Calculated properties

Within PBEsol on r²SCAN+rVV10 geometries, a shorted capacitor of polar (Pca21) HfO2 (001) between Mo(110) electrodes (8 cation planes thick, bcc Mo strained to fit the film, abrupt single-domain model, polarization counted from cubic fluorite, with 1/2 N added for each outermost cation at its top interface, polarized toward the top interface) (remark: not checked against measurements) is found to have an electric field across the film thickness (negative when opposing the polarisation) of -0.1 MV/cm.
a shorted Pt(111)/w-Al₀.₆₇Sc₀.₃₃N(0001)/Au(111) stack, listed bottom/film/top (8 cation planes thick, ordered alloy with zigzag chains of the rarer cation, fcc Pt and fcc Au strained to fit the film, abrupt single-domain model, polarized toward the top interface) was studied in RPBE on r²SCAN+rVV10 geometries (remark: not checked against measurements), where its electric field across the film thickness (negative when opposing the polarisation) equals -1.7 MV/cm.
Within RPBE on r²SCAN+rVV10 geometries, the Mo(110)/wz-Al₀.₆₇Sc₀.₃₃N(0001)/Mo(110) heterostructure under short-circuit conditions (8 cation planes thick, ordered alloy with zigzag chains of the rarer cation, bcc Mo strained to fit the film, abrupt single-domain model, with 1/3 H added for each outermost cation at its top interface, polarized away from the top interface) (remark: not checked against measurements) is found to have an electric field across the film thickness (negative when opposing the polarisation) of 1.7 MV/cm.
Within LDA on r²SCAN+rVV10 geometries, a shorted FeCAP made of (111)-oriented Pca21 Hf₀.₅Zr₀.₅O₂ and Ru(0001) electrodes (6 cation planes thick, ordered alloy, hcp Ru strained to fit the film, abrupt single-domain model, polarization counted from cubic fluorite, with Zr in place of all the outermost cations at its top interface, polarized toward the top interface) (remark: not checked against measurements) is found to have an electric field across the film thickness (negative when opposing the polarisation) of 1.7 MV/cm.
the short-circuited TiN(111)/Pca2_1-Hf₀.₅Zr₀.₅O₂(001)/TiN(111) heterostructure with each electrode terminated by its Ti plane (8-cation-layer single-domain film, chemically ordered alloy, rock-salt TiN electrodes strained to match it, abrupt interfaces, polarization relative to cubic fluorite, O-enriched top interface (1/6 atom added per outermost cation), polarized toward the top electrode) was studied in RPBE on r²SCAN+rVV10 geometries (remark: not checked against measurements; sensitive to spin), where its electric field across the film thickness (negative when opposing the polarisation) equals -1.1 MV/cm.
the short-circuited TiN(111)/Pca2_1-ZrO₂(001)/TiN(111) heterostructure with each electrode terminated by its Ti plane (t_FE = 10 cation layers, B1-TiN strained to the FE lattice, abrupt monodomain model, P vs. cubic fluorite) was studied in LDA on r²SCAN+rVV10 geometries (remark: not checked against measurements; a band edge is near the Fermi level in r2SCAN+rVV10, so carriers may spill into the film), where its electric field across the film thickness (negative when opposing the polarisation) equals -2.4 MV/cm.
a shorted capacitor of wurtzite Ga0.67Sc0.33N (0001) between Ru-ended RuAl(001) electrodes (8 cation planes thick, ordered alloy with zigzag chains of the rarer cation, CsCl-type RuAl strained to fit the film, single domain) was studied in LDA on r²SCAN+rVV10 geometries (remark: not checked against measurements; an interface reacted), where its electric field across the film thickness (negative when opposing the polarisation) equals -2.9 MV/cm.
a shorted FeCAP made of (111)-oriented Pca21 HfO₂ and Ru(0001) electrodes (6 cation planes thick, hcp Ru strained to fit the film, abrupt single-domain model, polarization counted from cubic fluorite, with 1/2 O added and 1/2 H added for each outermost cation at its top interface, polarized away from the top interface) was studied in RPBE on r²SCAN+rVV10 geometries (remark: not checked against measurements), where its electric field across the film thickness (negative when opposing the polarisation) equals -1.3 MV/cm.
Within PBEsol on r²SCAN+rVV10 geometries, a shorted capacitor of tetragonal (P4mm) PbTiO₃ (001) on SrO-ended SrRuO₃(001) and under Al(001) (17-cation-plane film with TiO₂ terminations, cubic-perovskite SrRuO₃ and fcc Al matched to the film in-plane lattice, sharp interfaces, single domain, P pointing toward the bottom interface after spontaneously switching from the opposite state) (remark: not checked against measurements; an electrode reconstructed; carriers spilled into the film in r2SCAN+rVV10, so barriers and fields reflect a pinned band edge, not the interface) is found to have an electric field across the film thickness (negative when opposing the polarisation) of 0.0 MV/cm.
an MFM capacitor at 0 V (ferroelectric: tetragonal P4mm PbZr₀.₅Ti₀.₅O₃ (001), both electrodes: Pd (001)) (16 cation planes thick, ending in (Zr,Ti)O2 below and PbO above, ordered alloy, fcc Pd strained to fit the film, single domain, polarized away from the top interface) was studied in LDA on r²SCAN+rVV10 geometries (remark: not checked against measurements; an interface reacted), where its electric field across the film thickness (negative when opposing the polarisation) equals -3.7 MV/cm.
a shorted FeCAP made of (001)-oriented Pca21 Hf₀.₅Zr₀.₅O₂ and W(110) electrodes (bcc tungsten constrained to the film's in-plane cell, ordered alloy 8 cationic layers thick, one domain, sharp interfaces, 1/2 surplus fluorine per outer-layer cation on the top-electrode side, polarization defined against cubic fluorite and pointing away from that side) was studied in RPBE on r²SCAN+rVV10 geometries (remark: not checked against measurements), where its electric field across the film thickness (negative when opposing the polarisation) equals 3.5 MV/cm.
Within LDA on r²SCAN+rVV10 geometries, the short-circuited IrO₂(100)/Pca2_1-Hf₀.₅Zr₀.₅O₂(001)/IrO₂(100) heterostructure with each electrode terminated by its O plane (8 cation planes thick, ordered alloy, rutile IrO2 strained to fit the film, abrupt single-domain model, polarization counted from cubic fluorite, with 1 O added for each outermost cation at its top interface, polarized away from the top interface) (remark: not checked against measurements; the film became distorted at an interface) is found to have an electric field across the film thickness (negative when opposing the polarisation) of -10.6 MV/cm.